Simulation summary

r²SCAN run on KAlSeTe [I212121], +3.6% uniaxial strain along [010] finished: softest optical mode frequency at q = 0 (negative if unstable) = 42.22 cm⁻¹, mean electronic dielectric constant ε∞ = 4.680, orientationally averaged refractive index in the long-wavelength limit = 2.163
GGA-PBEsol run on Pt4AlGa3Ge4 [P-43m], -1% uniaxial strain along [001] finished: softest optical mode frequency at q = 0 (negative if unstable) = 81.11 cm⁻¹
SevenNet-l3i5 (machine-learned potential) run on CaCuF6 [R-3] finished: softest optical mode frequency at q = 0 (negative if unstable) = 96.28 cm⁻¹
r²SCAN run on Ga4PSb3 [R3m] finished: softest optical mode frequency at q = 0 (negative if unstable) = 40.96 cm⁻¹
GGA-PBEsol run on TaNbCo4Al6 [I4/mmm], +0.5% biaxial strain in the (100) plane finished: softest optical mode frequency at q = 0 (negative if unstable) = 116.0 cm⁻¹
GGA-PBEsol run on Ga3AlPAs3 [P3m1], +2% biaxial strain in the (0001) plane finished: softest optical mode frequency at q = 0 (negative if unstable) = 48.97 cm⁻¹
GGA-PBEsol run on BaHfP2O8 [C2/m], -0.75% uniaxial strain along [001] finished: softest optical mode frequency at q = 0 (negative if unstable) = 29.74 cm⁻¹, mean electronic dielectric constant ε∞ = 3.043, orientationally averaged refractive index in the long-wavelength limit = 1.744
r²SCAN run on Rb2LiAlF6 [P-3m1], -3% biaxial strain in the (11-20) plane, other dimensions held finished: softest optical mode frequency at q = 0 (negative if unstable) = 68.48 cm⁻¹
GGA-PBEsol run on LaAgPt2Al2 [Cccm] finished: softest optical mode frequency at q = 0 (negative if unstable) = -28.56 cm⁻¹
PET-OMAD-S+D3(BJ) (machine-learned potential) run on SiBiSe3 [P-31m], on the lattice of SiBiTe3 finished: softest optical mode frequency at q = 0 (negative if unstable) = 31.38 cm⁻¹
PET-OMat-S (machine-learned potential) run on In6NP4As [P3m1], at 1 GPa finished: softest optical mode frequency at q = 0 (negative if unstable) = 29.92 cm⁻¹
GGA-PBEsol run on TiNbC2 [P-6m2] finished: softest optical mode frequency at q = 0 (negative if unstable) = 282.9 cm⁻¹, basal-plane ρe-ph at 300 K = 37.83 μΩ cm, 300 K lattice-scattering resistivity along c = 7.093 μΩ cm, e-ph coupling constant = 0.493, average distance an electron travels between collisions at 300 K = 8.866 nm
HSE run on Sc4PdNi2Cu [R-3m] finished: softest optical mode frequency at q = 0 (negative if unstable) = 67.49 cm⁻¹
r²SCAN run on MgPt2In [I4/mmm], +3% biaxial strain in the (001) plane, other dimensions held finished: softest optical mode frequency at q = 0 (negative if unstable) = 61.98 cm⁻¹
HISS run on Sc2PBi [P63/mmc], at 0.5 GPa finished: softest optical mode frequency at q = 0 (negative if unstable) = 62.56 cm⁻¹
PET-OMAD-S (machine-learned potential) run on SnPbInI7 [Cm] finished: softest optical mode frequency at q = 0 (negative if unstable) = 13.97 cm⁻¹
rVV10 run on thiophosphoryl fluoride [Pmn21] finished: softest optical mode frequency at q = 0 (negative if unstable) = 37.47 cm⁻¹
BLYP run on hexagonal chromium disilicide, -3% biaxial strain in the (0001) plane finished: softest optical mode frequency at q = 0 (negative if unstable) = 206.2 cm⁻¹
PET-OMat-S (machine-learned potential) run on Cr2Ni [Fd-3m] finished: softest optical mode frequency at q = 0 (negative if unstable) = 116.1 cm⁻¹
GGA-PBEsol run on Nb4B2SnAs [P-6m2] finished: softest optical mode frequency at q = 0 (negative if unstable) = 90.95 cm⁻¹, basal-plane ρe-ph at 300 K = 24.80 μΩ cm, 300 K lattice-scattering resistivity along c = 26.32 μΩ cm, e-ph coupling constant = 0.284, average distance an electron travels between collisions at 300 K = 8.433 nm
r²SCAN run on FeCo [Amm2] (remark: doubtful: it relaxed to a cell whose proportions differ from the given one's by over 8%) finished: softest optical mode frequency at q = 0 (negative if unstable) = -209.5 cm⁻¹
r²SCAN run on Sc2CrMn2Fe [C2/m] (remark: doubtful) finished: softest optical mode frequency at q = 0 (negative if unstable) = 126.4 cm⁻¹
GGA-PBEsol run on Pb3SnS2Se2 [Cmmm], at 6 GPa finished: softest optical mode frequency at q = 0 (negative if unstable) = 31.04 cm⁻¹
GGA-PBEsol run on In3BSbAs3 [R3m] finished: softest optical mode frequency at q = 0 (negative if unstable) = 33.61 cm⁻¹